Simulation summary

Formula  System  Functional  Remark  Result
ZrCl4 + GeH3 → ZrCl3 + GeH3Cl (abstraction, gas phase)  -  ωB97M-V//ωB97X-D3(BJ)  this method missed its lab check on transition metals' reaction enthalpies  H(products) − H(reactants) at 298 K 62.8 kJ mol⁻¹; ΔG_rxn (100 °C, 1 bar) 57.9 kJ mol⁻¹; ΔG_rxn (200 °C, 1 bar) 56.7 kJ mol⁻¹; ΔG_rxn (300 °C, 1 bar) 55.6 kJ mol⁻¹; ΔG_rxn (400 °C, 1 bar) 54.6 kJ mol⁻¹
the gas-phase protolysis SiH(CH3)3 + CH3CH2OH → SiH(CH3)2(OCH2CH3) + CH4  -  ωB97M-V//ωB97X-D3(BJ)  -  H(products) − H(reactants) at 298 K -106.9 kJ mol⁻¹; ΔG_rxn (100 °C, 1 bar) -100.9 kJ mol⁻¹; ΔG_rxn (200 °C, 1 bar) -98.4 kJ mol⁻¹; ΔG_rxn (300 °C, 1 bar) -95.6 kJ mol⁻¹; ΔG_rxn (400 °C, 1 bar) -92.7 kJ mol⁻¹
the gas-phase abstraction Ga(C2H5)3 + Cl → Ga(CH3CH)(C2H5)2 + HCl  -  ωB97M-V//ωB97X-D3(BJ)  -  H(products) − H(reactants) at 298 K -40.1 kJ mol⁻¹; ΔG_rxn (100 °C, 1 bar) -52.4 kJ mol⁻¹; ΔG_rxn (200 °C, 1 bar) -55.9 kJ mol⁻¹; ΔG_rxn (300 °C, 1 bar) -59.4 kJ mol⁻¹; ΔG_rxn (400 °C, 1 bar) -63.0 kJ mol⁻¹
gas-phase conversion of WOF4 to WO(PH2)F3 via protonolysis by PH3 with release of HF  -  ωB97M-V//ωB97X-D3(BJ)  this method missed its lab check on transition metals' reaction enthalpies  H(products) − H(reactants) at 298 K 104.7 kJ mol⁻¹; ΔG_rxn (100 °C, 1 bar) 103.4 kJ mol⁻¹; ΔG_rxn (200 °C, 1 bar) 102.6 kJ mol⁻¹; ΔG_rxn (300 °C, 1 bar) 101.7 kJ mol⁻¹; ΔG_rxn (400 °C, 1 bar) 100.6 kJ mol⁻¹
the gas-phase reaction Mo((CH3)3CN)2(N(CH3)2)2 + SiH3OH → Mo((CH3)3CN)2(N(CH3)2)(OSiH3) + HN(CH3)2  second reactant: a molecular model of a lone silanol, in its smallest model; surface modeled: silica  ωB97M-V//ωB97X-D3(BJ)  not checked against measurements  H(products) − H(reactants) at 298 K -45.6 kJ mol⁻¹; ΔG_rxn (100 °C, 1 bar) -42.5 kJ mol⁻¹; ΔG_rxn (200 °C, 1 bar) -41.8 kJ mol⁻¹; ΔG_rxn (300 °C, 1 bar) -40.9 kJ mol⁻¹; ΔG_rxn (400 °C, 1 bar) -40.0 kJ mol⁻¹
gas-phase ligand exchange Ni(dmap)2 + AlH3 → NiH(dmap) + AlH2(dmap)  dmap: 1-dimethylamino-2-propoxide  PW6B95-D3(BJ)//ωB97X-D3(BJ)  not checked against measurements  H(products) − H(reactants) at 298 K -64.7 kJ mol⁻¹
the gas-phase ligand exchange Ir(CH3)F5 + Al(CH3)3 → Ir(CH3)2F4 + Al(CH3)2F  -  PBE0-D3(BJ)//ωB97X-D3(BJ)  not checked against measurements; strong spin-orbit coupling is left out  H(products) − H(reactants) at 298 K -274.2 kJ mol⁻¹
gas-phase reaction Co(acac)2 + OH → Co(CH3C(O)CHC(CH2)O)(acac) + H2O  acac: acetylacetonate  PBE0-D3(BJ)//ωB97X-D3(BJ)  the same calculation in ωB97M-V missed its lab check on transition metals' reaction enthalpies  H(products) − H(reactants) at 298 K -100.7 kJ mol⁻¹